Simulation summary

orthorhombic Sc2IrPt (Cmmm, no. 65) by HSE → density of states within about 0.4 eV of the Fermi level 0.372 states/eV per atom
monoclinic CaZrSi2O7 (C2, no. 5), boron replacing silicon, 1 in 6 by GGA-PBEsol → calculated widest gap near the Fermi level 4.349 eV, calculated gap between filled and empty levels 0.155 eV
CrAlF6 (R-3) by HSE → net moment 0.38 μB per atom
monoclinic AgBrCl (P2_1/m, no. 11), atomically thin sheet, 2 layers by HSE06+D3(BJ) → calculated band gap 0.00 eV
trigonal MgCd3S3Se (11-20) (P3m1, no. 156), 8.3 Å film by GGA-PBEsol → ionization potential 6.10 eV
cubic Fe5Ge3 (Im-3m, no. 229) by PET-OMat-S (machine-learned potential) → volume 11.6 Å³ per atom
Pd5AuCu4 (Amm2) by r²SCAN (remark: doubtful: the cell and its end members may not have kept one structure) → energy of mixing from Au3Cu2 and Pd3Cu2 in the I4/mmm structure -31.41 meV/atom
hexagonal ScNiSn (P-62m, no. 189), neutral tin on the scandium site, 27-atom cell by r2SCAN+rVV10 → density of states within about 0.4 eV of the Fermi level 0.369 states/eV per atom